{"compound": "α-AlF₃(011̄2), 5c site", "system": "ligand transfer F* + SiHCl(CH3)2 → H* + SiFCl(CH3)2, which hands H to a top Al atom (originally bonded to 5 F), cell area 1.92 nm²", "method": "r²SCAN+rVV10", "H-Al distance at the transition state (a bond that the reaction forms) [Å]": 1.57, "Si-F distance at the transition state (a bond that the reaction forms) [Å]": 1.91, "Si-H distance at the transition state (a bond that the reaction breaks) [Å]": 2.38, "F-Al distance at the transition state (a bond that the reaction breaks) [Å]": 2.36, "lower bound on the transition state's imaginary frequency [cm-1]": 126}